Simulation summary

Compound  Space group  Case  Functional  Remark  Result
fluorine incorporated in place of oxygen in an amorphous Ga-Zn-O network (Ga-to-Zn ratio of 1 to 1)  -  at an O site originally bonded to Ga at 1.85 Å, Ga at 1.86 Å, Ga at 1.87 Å  DD-PBE0  a learned potential made the glass; not checked against measurements; one site in one model  Fermi level, counted upwards from the conduction band minimum, at which the ion takes two electrons and parts into a neutral O vacancy and a distant ion (charge +1) -0.83 eV
layered hexagonal (held flat) AlN with Ca on 16.7% of the cation sites and Ti on 16.7% of the cation sites  -  clamped to the wurtzite phase's (0001) plane at +3% biaxial strain, one quasi-random Al32Ca8Ti8N48 cell  r2SCAN+rVV10  -  average AIM (Bader) charge of Al 2.51 e; average AIM (Bader) charge of Ca 1.39 e; average AIM (Bader) charge of Ti 2.04 e; average AIM (Bader) charge of N -2.24 e
interstitial Mo in amorphous Sc$_2$O$_3$  -  charge 0, mean over cells' lowest sites  r2SCAN+rVV10 on r2SCAN geometries  not checked against measurements; a learned potential made the glass  solution energy with respect to elemental bulk Mo 3.73 eV; formation energy with μ_Mo set to the energy of an isolated Mo atom -2.26 eV
a bilayer of GaSe-type GaInS2 (S-In-Ga-S from the bottom) on GaSe midway between AbbA BaaB and AbbA CbbC stacking  -  sites lettered from the bottom, anions in capitals, strained to a common lattice  rev-vdW-DF2  not checked against measurements; sensitive to the choice of valence shells  energy relative to AbbA BaaB stacking 13.76 meV per unit cell; interlayer spacing d (between the facing atomic planes) 3.218 angstrom
surface-hydroxylated m-ZrO$_2$(-111) (4.5 OH_br/nm²)  -  C atom (bonded to H and 2 C; one of 5 alike) of intact adsorbed benzaldehyde, coverage 0.75 per nm²  r2SCAN ΔSCF on r2SCAN+rVV10 geometries  its lab check passed, but had no case like this; a bond of the surface opens  C 1s BE (vs. E$_{vac}$ of the adsorbate-free surface, one-point calibration to experiment) 289.53 eV
zinc-blende gallium(III) arsenide  No. 216  Pt$_{\mathrm{Ga}}$ center, charge 0, spin 3/2, about Td symmetry, nucleus: As with 1 Pt at 2.44 Å and 3 Ga at 2.45 to 2.46 Å, 2.44 Å from the atom with the most spin, mean of 4 alike  DD-PBE0 on HSE06 geometries  the ground state is unsure  arsenic-75 quadrupolar coupling constant C$_Q$ 18.0 MHz; spin density integrated over the atom's Voronoi cell 0.240 electrons
wurtzite zinc(II) oxide  -  S$_{\mathrm{O}}$ center, charge 0, C3v symmetry, local vibrational mode: the 2nd highest of 2, mainly a stretch of Zn-S, in a phonon gap  RPBE at r2SCAN's lattice  its lab check passed, but had no case like this  harmonic vibrational frequency 356 cm⁻¹
wurtzite gallium(III) nitride  -  (Vac$_{\mathrm{Ga}}$–Sn$_{\mathrm{Ga}}$) defect complex, charge 0, spin 1, about Cs symmetry, nucleus: N with 2 Ga at 1.88 Å and 1 Sn at 1.98 Å, 3.39 Å from the atom with the most spin  PBEsol on HSE06 geometries  -  isotropic hyperfine parameter A$_{iso}$ of ¹⁴N 2.06 MHz; ¹⁴N anisotropic hyperfine constant b (A∥ = a + 2b) 1.17 MHz; ¹⁴N nuclear quadrupole coupling constant -2.31 MHz; spin density integrated over the atom's Voronoi cell 0.056 electrons
amorphous gallium zinc oxide with an atomic Ga:Zn ratio of 2:1  -  O atom (neighbours Ga at 1.86 Å (which has 4 O), Ga at 1.89 Å (4 O), Ga at 2.00 Å (4 O); 2.62 Å from the defect) at an O vacancy (charge +1; the missing O was bonded to 2 Ga and 1 Zn; nearest metals Ga at 1.6 Å, Zn at 1.8 Å, Ga at 3.1 Å, Zn at 3.3 Å and Ga at 3.5 Å)  HSE06 on r2SCAN geometries  not checked against measurements; a learned potential made the glass; this form is never the stable one in HSE06  ¹⁷O isotropic hyperfine coupling constant -87.0 MHz; smallest-magnitude principal value of the ¹⁷O hyperfine tensor -80.0 MHz; ¹⁷O hyperfine principal value (intermediate in magnitude) -80.0 MHz; ¹⁷O HFC tensor principal value of greatest magnitude -101 MHz
gaseous Zr(SiH3)4  -  name: tetrakis(silyl)zirconium  binary-encounter-Bethe (BEB) theory on G0W0 levels//ωB97X-D3(BJ)  not checked against measurements  10 eV total electron ionisation (EI) cross-section 0.480 Å²; 12 eV total electron ionisation (EI) cross-section 2.06 Å²; 15 eV total electron ionisation (EI) cross-section 6.49 Å²; 20 eV total electron ionisation (EI) cross-section 13.2 Å²; 30 eV total electron ionisation (EI) cross-section 21.1 Å²; 50 eV total electron ionisation (EI) cross-section 25.2 Å²
zinc-blende SiGe  F-43m  Ag on Si's site, an ordered alloy, charge -1, spin 1, about C3v symmetry, nucleus: Ge with 4 Si at 2.40 to 2.41 Å, 6.05 Å from the atom with the most spin, mean of 6 alike  r2SCAN on HSE06 geometries  the ground state is unsure  spin density integrated over the atom's Voronoi cell 0.032 electrons
AlIr  No. 221  vacancy-mediated migration of Zn, on Al's site, paired with a vacancy of Al  DFT (r2SCAN)  this method missed its lab check; the ideal crystal is unstable in this method; an upper bound  diffusion activation energy at constant vacancy concentration 2.61 eV